r²SCAN predicts that an extra Rh atom in amorphous MgSiO3 (charge +3, mean over cells' lowest sites) (remark: this method missed its lab check; a learned potential made the glass) has a distance between Rh and the closest atom of 1.98 Å.